{"compound": "ordered GaSb₀.₅As₀.₅", "space_group": "I4̄2d", "method": "HSE06", "calculated least direct gap [eV]": 0.97, "observed": "GaSb0.5As0.5 (alloy, F-43m): band gap 0.81 eV"}
{"compound": "AgTeAt", "space_group": "P41", "method": "r2SCAN", "formation energy [eV per atom]": -0.10}
{"compound": "Tl2PtI4", "space_group": "P21/c", "method": "r²SCAN+rVV10", "volume [Å³ per atom]": 35.5}
{"compound": "(S2N2)(SF2)2", "space_group": "C2/m", "method": "r²SCAN+D4", "magnetic moment [μB per atom]": 0.00}
{"compound": "NiMgSi", "space_group": "Ama2", "system": "no spin", "method": "r2SCAN", "shear modulus [GPa]": 77, "Young's modulus [GPa]": 194}
{"compound": "zavaritskite (BiOF)", "method": "r2SCAN", "magnetic moment [μB per atom]": 0.00}
{"compound": "CsFeO2", "space_group": "I-42d", "method": "PBEsol, harmonic", "lowest optical phonon at Γ (negative if imaginary) by PBEsol [cm⁻¹]": 47, "highest phonon at Γ without the LO shift by PBEsol [cm⁻¹]": 710, "lowest phonon among the waves that double the cell (negative if imaginary) by PBEsol [cm⁻¹]": -29, "most imaginary phonon (negative, or 0 if there is none) by PBEsol [cm⁻¹]": -29, "top of the phonon spectrum by PBEsol [cm⁻¹]": 713}
{"compound": "InZnLiP₂", "space_group": "P4̄m2", "method": "HSE06", "calculated band gap [eV]": 1.73}